Simulation summary

ScHf2Sb (#63)
functional: r2SCAN+rVV10
bulk modulus B0: 96 GPa

TiCdAl2 (P4/mmm)
functional: DFT-r2SCAN
V/N: 16.8 Å³ per atom

KC3O4N3 (#11)
functional: DFT-HSE06
computed Eg: 4.16 eV

PtZn15Sn16Sb16P16 (#1)
functional: r2SCAN+rVV10
theoretical density: 5.45 g/cc
decomposition energy ΔEd (compound minus competing phases): 55 meV per atom
E_coh: 3.08 eV atom⁻¹
density of states at the Fermi energy: 0.00 per eV per atom

ZrNbTe4 (C2/m), (100) surface
functional: r2SCAN+rVV10
WF: 4.83 eV

B4C (Cm), Cr on B's site
functional: r2SCAN, against HSE06's band edges
donor ionisation energy (EC − ED): 2.44 eV
acceptor CTL w.r.t. VBM: 2.72 eV
depth of the deepest CTL from the closest band edge: 1.36 eV

Ca2GaPbN (#11)
functional: DFT-r2SCAN
V/N: 22.5 Å³ per atom

GeSb4S7 (#164)
functional: the study of doping limits (r2SCAN+rVV10, against HSE06's band edges)
n-type pinning energy below the CBM: 0.652 eV
Fermi-level limit for hole doping, measured upward from the top of the valence band: 0.68 eV

pyrochlore Cd2Sb2O7
functional: the study of doping limits (r2SCAN, against HSE06's band edges)
n-type pinning energy below the CBM: -1.58 eV
Fermi-level limit for hole doping, measured upward from the top of the valence band: 1.00 eV

Mo3S4 (#148)
functional: DFT-r2SCAN
shear modulus μ: 28 GPa
modulus of elasticity: 75 GPa

chalcopyrite MgGeAs2
functional: the study of doping limits (r2SCAN, against HSE06's band edges)
n-type pinning energy below the CBM: 0.09 eV
Fermi-level limit for hole doping, measured upward from the top of the valence band: 0.14 eV

LuNi2 Laves phase (#227)
functional: DFT-r2SCAN
formation energy per atom: -0.46 eV atom⁻¹

SnGe7Te8 (#160), Ge monovacancy
functional: a hydrogen-like model (on r2SCAN+rVV10's band mass)
remark: a hydrogen-like estimate
DD-RSH-CAM acceptor transition level of the defect relative to the valence band maximum: 0.00 eV
deepest defect level from the nearest band edge (DD-RSH-CAM): 0.00 eV

WO2ClF (#9)
functional: r2SCAN+D4
V/N: 17.5 Å³ per atom

AgMg2InS4 (#31), (110)-oriented surface, slab: large
functional: the study of adsorption in HSE06+D4 (starting from r2SCAN's structures)
HSE06-D4 adsorption energy of H2O: -1.33 eV

Ga2SeS (P-3m1)
functional: r2SCAN+D4
V/N: 23.1 Å³ per atom

HfTa4Mo5 (#123), (110)-oriented surface
functional: DFT-r2SCAN
surface energy γ: 2.70 J m-2

WTc2Si (#225)
functional: DFT-r2SCAN
mean energy for a set of vacant lattice sites: 1.87 eV

Pd5Te6 (C2/m)
functional: DFT-r2SCAN
formation energy per atom: -0.29 eV atom⁻¹

KBi5Nb4O18 (#8), (010)-oriented surface
functional: band alignment in G0W0 (on r2SCAN's bands)
remark: from the mean of two faces 2.6 eV apart
quasiparticle ionisation energy (IE) from G_0W_0: 6.63 eV
G0W0 electron affinity of the most stable surface: 2.40 eV

sinoite (Si2ON2), interstitial Mg atom
functional: the study of a defect (r2SCAN, against HSE06's band edges)
defect formation energy E_f (EF at midgap, most favorable chemical potentials): 2.63 eV
interstitial formation energy at mid-gap (elemental reference): 1.19 eV

Ca2Ga3 (#63)
functional: DFT-r2SCAN
shear modulus μ: 17 GPa
modulus of elasticity: 44 GPa

Fe3GaAl2 (#47), (110)-oriented surface
functional: RPBE
ΔE_N (RPBE): -0.53 eV

PbBi2S4 (#166), (0001)-oriented surface
functional: RPBE
ΔE_O (RPBE): 2.19 eV
E_ads of CO (RPBE): -0.02 eV
ΔE_O* − ΔE_CO* from RPBE: 2.20 eV